Computed values

Al2PSb (space group P-4m2), +2% biaxial strain in the (110) plane | DFT-r2SCAN | out-of-plane strain ε_⊥ for the (110) orientation -1.935 %
tetragonal RuSrO₃ (space group I4/mcm), biaxial ε_∥ = -0.5%, (110) plane | DFT-r2SCAN | out-of-plane strain ε_⊥ for the (110) orientation 0.320 %
TlSe-type In₀.₅Ga₀.₅Te, biaxial ε_∥ = +1%, (110) plane | DFT-r2SCAN | out-of-plane strain ε_⊥ for the (110) orientation -0.664 %
NbAs (space group I4₁md), biaxial ε_∥ = -1%, (110) plane | DFT-r2SCAN | out-of-plane strain ε_⊥ for the (110) orientation 0.404 %
tetragonal BaO2 (space group I4/mmm), -3% biaxial strain in the (110) plane | DFT-HSE06 | out-of-plane strain ε_⊥ for the (110) orientation 2.040 %
Zr₃GeO₈ (space group I4̄2m), biaxial ε_∥ = +2%, (110) plane | DFT-r2SCAN | out-of-plane strain ε_⊥ for the (110) orientation -1.548 %
PtLaAs (space group I4₁md), biaxial ε_∥ = -1.5%, (110) plane | DFT-r2SCAN | out-of-plane strain ε_⊥ for the (110) orientation 1.613 %
HfSiO4 (space group I41/amd), -2% biaxial strain in the (110) plane | DFT-HSE06 | out-of-plane strain ε_⊥ for the (110) orientation 2.354 %
CuPtW (space group P4/nmm), biaxial ε_∥ = +2%, (110) plane | DFT-r2SCAN | out-of-plane strain ε_⊥ for the (110) orientation -2.445 %
InRu₂Y₃ (space group P4/mmm), biaxial ε_∥ = -2%, (110) plane | DFT-r2SCAN | out-of-plane strain ε_⊥ for the (110) orientation 1.811 %
Cr₃V₂ (space group I4/mmm), biaxial ε_∥ = +0.5%, (110) plane | DFT-r2SCAN | out-of-plane strain ε_⊥ for the (110) orientation -0.532 %
Co2ZrGe2 (space group I4/mmm), -1.6% biaxial strain in the (110) plane | DFT-r2SCAN | out-of-plane strain ε_⊥ for the (110) orientation 1.180 %
MnIr3 (space group P4/mmm), +0.75% biaxial strain in the (110) plane | DFT-PBEsol (remark: not the ground state) | out-of-plane strain ε_⊥ for the (110) orientation -0.350 %
ZnCuY₂As₂O₂ (space group P4̄m2), biaxial ε_∥ = +1.6%, (110) plane | DFT-r2SCAN | out-of-plane strain ε_⊥ for the (110) orientation -1.021 %
Bi2O2Se (space group I4/mmm), +3% biaxial strain in the (110) plane | DFT-PBEsol | out-of-plane strain ε_⊥ for the (110) orientation -1.647 %
chalcopyrite ZnGeP2 (space group I-42d), +1% biaxial strain in the (110) plane | DFT-r2SCAN | out-of-plane strain ε_⊥ for the (110) orientation -0.492 %
Zn₂MgO₃ (space group I4̄m2), biaxial ε_∥ = -1.5%, (110) plane | DFT-r2SCAN | out-of-plane strain ε_⊥ for the (110) orientation 2.178 %
LaAg2Al2 (space group I4/mmm), +0.75% biaxial strain in the (110) plane | DFT-r2SCAN | out-of-plane strain ε_⊥ for the (110) orientation -0.819 %
ordered Mg₀.₅Zn₀.₅Te (space group I4̄2d), biaxial ε_∥ = -1%, (110) plane | DFT-HSE06 | out-of-plane strain ε_⊥ for the (110) orientation 0.853 %
SnAl₂Se (space group I4̄2d), biaxial ε_∥ = +3%, (110) plane | DFT-r2SCAN | out-of-plane strain ε_⊥ for the (110) orientation -1.519 %
D022 Pd₃Nb (space group I4/mmm), biaxial ε_∥ = -0.5%, (110) plane | DFT-r2SCAN | out-of-plane strain ε_⊥ for the (110) orientation 0.411 %
ZrCu₄S₄ (space group I4̄2m), biaxial ε_∥ = -0.8%, (110) plane | DFT-r2SCAN | out-of-plane strain ε_⊥ for the (110) orientation 0.628 %
rutile RuO₂, biaxial ε_∥ = +1%, (110) plane | DFT-r2SCAN | out-of-plane strain ε_⊥ for the (110) orientation -0.479 %
α-cristobalite SiO2 (space group P41212), +1% biaxial strain in the (110) plane | DFT-HSE06 | out-of-plane strain ε_⊥ for the (110) orientation 0.111 %
Co₂IrNb (space group P4/mmm), biaxial ε_∥ = +1.6%, (110) plane | DFT-r2SCAN | out-of-plane strain ε_⊥ for the (110) orientation -0.897 %
AgPdY₂ (space group P4/mmm), biaxial ε_∥ = -1%, (110) plane | DFT-r2SCAN | out-of-plane strain ε_⊥ for the (110) orientation 1.032 %
ZnHg₂CdTe₄ (space group P4̄m2), biaxial ε_∥ = +2%, (110) plane | DFT-HSE06 | out-of-plane strain ε_⊥ for the (110) orientation -2.517 %
Li₂KRbSe₂ (space group P4mm), biaxial ε_∥ = -3%, (110) plane | DFT-r2SCAN | out-of-plane strain ε_⊥ for the (110) orientation 1.343 %
CuAl2-type FeGe₂, biaxial ε_∥ = +1.6%, (110) plane | DFT-r2SCAN | out-of-plane strain ε_⊥ for the (110) orientation -0.464 %
anti-rutile Ti₂N, biaxial ε_∥ = -2%, (110) plane | DFT-PBEsol | out-of-plane strain ε_⊥ for the (110) orientation 1.015 %
ordered In₀.₇₅Ga₀.₂₅As (space group P4̄m2), biaxial ε_∥ = -0.75%, (110) plane | DFT-r2SCAN | out-of-plane strain ε_⊥ for the (110) orientation 0.773 %
Ga₂Se₂Te (space group I4₁md), biaxial ε_∥ = -1.5%, (110) plane | DFT-HSE06 | out-of-plane strain ε_⊥ for the (110) orientation 1.107 %